Q: What does r2SCAN-D4/SMD//B3LYP-D4 give for In(OH)F(H$_2$O)–NHIn(OH)$_2$(H$_2$O) + H$_3$O⁺(aq) (In–N acid hydrolysis, InN cluster model) (3 additional explicit water molecules, 1 M etchant, hydrolysis) (remark: this method missed its lab check; the change with temperature is unreliable; the metal has fewer neighbors than in many solids, so may react far more easily than its film; the metal may hold too few waters; ωB97M-V's barriers on metals are below measured ones; forms with a further bridge, which can be much lower, were left out)?
A: The common logarithm of the transition-state theory (TST) rate per bond per second in 1 molar etchant at 80 °C is 2.3 and the common logarithm of the transition-state theory (TST) rate per bond per second in 1 molar etchant at 160 °C is 4.2.

Task: estimate the optB88-vdW//rev-vdW-DF2 result for the formation of 2 O* from O$_2$* on Rh(111) carrying 1.9 EtCp groups/nm² (cell cross-section 1.57 nm^2) (remark: not checked against measurements).
Answer: Δ$_r$E for separately adsorbed species -2.34 eV

Q: What does r2SCAN+rVV10 give for HCl adsorbed on AlN(0001) with NH$_2$ on 3/4 of the top Al atoms and NH$_3$ on the remaining 1/4 (molecularly adsorbed at 1.00 per nm²) (remark: the slab has an unscreened polarization field; at best metastable, as a reacted form is lower in r2SCAN+rVV10)?
A: The net Bader charge of the adsorbate is -0.01 e and the VL shift upon adsorption is -0.33 eV.

Q: What does ωB97M-V//ωB97X-D3(BJ) give for the product complex (PC) for the ligand exchange RhCl(PF3)2(g) + AlH3(g) → RhH(PF3)2(g) + AlH2Cl(g) (multiplicity: singlet) (remark: not checked against measurements)?
A: The enthalpy minus the summed enthalpies of the isolated reactants, all at 298 K is -284.4 kJ/mol.

Q: What does harmonic transition-state theory on optB88-vdW//rev-vdW-DF2 give for the elementary step CHCHCHCHCCH* + * → CHCCHCHCCH* + H* on Mo(111) (remark: the same calculation in rev-vdW-DF2 missed its lab check on barriers)?
A: The lg(k$_{fwd}$/s⁻¹) at 200 °C is 10.9, the lg(k$_{fwd}$/s⁻¹) at 300 °C is 11.2, the lg(k$_{fwd}$/s⁻¹) at 400 °C is 11.5 and the log10(k$_{rev}$/s⁻¹) at 300 °C, per site at unit coverages is 2.0.

Task: estimate the DFT-LDA result for HfO$_2$ with vanadium on 12.5% of its cation sites and charge-compensating vacancies on 3.12% of its cation sites, in the polar orthorhombic Pca2_1 phase (0 GPa, Hf$_{27}$V$_4$O$_{64}$ quasirandom supercell, single configuration) (remark: not checked against measurements).
Answer: a-axis lattice constant 5.211 angstrom, unit-cell parameter b 4.934 angstrom and c-axis lattice parameter 4.997 angstrom

Q: What does r²SCAN give for an In atom (bonded to 6 O; 3.99 Å from the defect) at an O vacancy holding two H (charge +2; as one H on metal and a hydroxyl; the missing O was bonded to 2 In and 2 Zn; nearest metals Zn at 1.9 Å, In at 2.2 Å, In at 2.2 Å, Zn at 2.6 Å and Zn at 3.5 Å) in amorphous InGaZnO_x (In/Ga/Zn molar ratio 2/1/1) (remark: not checked against measurements; a learned potential made the glass; without the cell's charged background, about 0.2 eV higher per unit of positive charge; with the core hole its sign may differ)?
A: The In 1s BE shift (initial state only) vs. mean In BE of the defect-free film is 0.15 eV and the In 1s binding energy shift in the initial-state approximation, relative to the same atom without the defect is 0.01 eV.

Q: What does HSE06 on r2SCAN geometries give for an In atom (bonded to 6 O at 2.15 to 2.31 Å) in amorphous In-Ga-O with In:Ga = 3:1 (defect-free, melt-quenched sample 4) (remark: such values missed their lab check, which had only other elements; a learned potential made the glass)?
A: The QCC C_Q for In-115 is 134 MHz.